## orthorhombic PuNiC2 in #38
DFT (r2SCAN) results
shortest C–C distance: 1.38 angstrom
shortest Ni–C bond length: 1.95 angstrom
shortest Pu–C bond length: 2.69 angstrom

## monoclinic AgBiBr4 in #10
r²SCAN+rVV10 results
E_form: -0.67 eV per atom

## rhombohedral UNH in #166
DFT (r2SCAN) results
saturation magnetic polarisation J_s: 0.59 T
spin polarization at E_F: 100 %

## tetragonal TaNb4Ga3 in #140
DFT (r2SCAN) results
Ta 5d orbital occupancy per atom: 4.0
Ta 5d-band center vs. E_F (occupied states): -2.20 eV
Nb 4d orbital occupancy per atom: 4.2
Nb 4d-band center vs. E_F (occupied states): -1.86 eV
Ga 4s orbital occupancy per atom: 1.0
Ga 4s-band center vs. E_F (occupied states): -6.99 eV

## Ca7Mg2N6 in C2/m
DFT (r2SCAN) results
second-order elastic constant C11: 112 GPa
second-order elastic constant C12: 60.9 GPa
second-order elastic constant C13: 54.1 GPa
second-order elastic constant C22: 142 GPa
second-order elastic constant C23: 63.7 GPa
second-order elastic constant C33: 132 GPa

## RbPbLaBr6 in P-31c
r²SCAN+rVV10 results
Rb 4p orbital occupancy per atom: 6.0
occupied Rb 4p band center relative to the valence band maximum: -9.15 eV
Pb 6s orbital occupancy per atom: 2.0
occupied Pb 6s band center relative to the valence band maximum: -5.97 eV
Pb 6p orbital occupancy per atom: 1.3
La 5d orbital occupancy per atom: 1.6

## K3LiSi4 in Pnma
DFT (r2SCAN) results
distance to the convex hull: 4 meV per atom
cohesive energy E_c: 3.02 eV per atom
crystallographic density D_x: 1.72 g/cm3

## orthorhombic Ba3Sr3AuZn2 in #44
DFT (r2SCAN) results
mean atomic volume: 39.6 Å^3/atom

## tetragonal CrGeWO6 in #102
hybrid DFT (HSE06) results
max abs(m) in Cr atomic spheres: 2.44 μ_B
max abs(m) in W atomic spheres: 0.43 μ_B

## tetragonal CaInSe2 in #123
r²SCAN+rVV10 results
L* value: 53
CIELAB a*: -5
CIELAB yellow-blue coordinate b*: -20
CIELAB chroma C*: 21

## tetragonal ScZn4 in #139
DFT (r2SCAN) results
wavelength of the reflectance dip: 520 nm
R at the reflectance dip: 45 %

## Tm5Sb3 in P63/mcm
r²SCAN+rVV10 results
shortest Tm–Sb bond length: 2.99 angstrom
shortest Tm–Tm distance: 3.07 angstrom